Computed values

crystal	symmetry	theory	result
TaCoRhPd	Pmmm, no. 47	r²SCAN	magnitude of e²qQ/h at the Co site 13.3 MHz; highest nuclear quadrupole resonance frequency of cobalt 2.70 MHz; zz component of the Rh electric-field-gradient tensor in its principal axis system -3.90 ×10²¹ V/m²; Rh quadrupolar asymmetry parameter η_Q 0.12; zz component of the Pd electric-field-gradient tensor in its principal axis system 3.27 ×10²¹ V/m²; Pd quadrupolar asymmetry parameter η_Q 0.48
ScPd2Ga2Sn	P-3m1, no. 164	r²SCAN	magnitude of e²qQ/h at the Pd site 88.1 MHz; highest nuclear quadrupole resonance frequency of palladium 26.4 MHz; zz component of the Ga electric-field-gradient tensor in its principal axis system 9.63 ×10²¹ V/m²; Ga quadrupolar asymmetry parameter η_Q 0.00; magnitude of e²qQ/h at the Ga site 39.8 MHz; highest nuclear quadrupole resonance frequency of gallium 19.9 MHz
CaLaRh	R-3m, no. 166	r2SCAN+rVV10	magnitude of e²qQ/h at the La site 12.2 MHz; highest nuclear quadrupole resonance frequency of lanthanum 2.61 MHz; zz component of the Rh electric-field-gradient tensor in its principal axis system -2.89 ×10²¹ V/m²; Rh quadrupolar asymmetry parameter η_Q 0.00
C4H9NO4S	Pc	r2SCAN+rVV10	magnitude of e²qQ/h at the S site 44.2 MHz; highest nuclear quadrupole resonance frequency of sulfur 23.6 MHz
MgNi2Si	Pnma, no. 62	r²SCAN	magnitude of e²qQ/h at the Ni site 7.82 MHz; highest nuclear quadrupole resonance frequency of nickel 3.96 MHz; zz component of the Si electric-field-gradient tensor in its principal axis system 2.90 ×10²¹ V/m²; Si quadrupolar asymmetry parameter η_Q 0.09
Ba2MgAsP	Cmc2_1, no. 36	r2SCAN+rVV10	magnitude of e²qQ/h at the As site 65.4 MHz; highest nuclear quadrupole resonance frequency of arsenic 37.3 MHz; zz component of the P electric-field-gradient tensor in its principal axis system -2.49 ×10²¹ V/m²; P quadrupolar asymmetry parameter η_Q 0.61
ScHf2Sb	Cmcm, no. 63	r²SCAN	magnitude of e²qQ/h at the Sb site 8.53 MHz; highest nuclear quadrupole resonance frequency of antimony 2.56 MHz
BaSrMgWO6	F-43m, no. 216	r²SCAN	magnitude of e²qQ/h at the O site 0.593 MHz; highest nuclear quadrupole resonance frequency of oxygen 0.158 MHz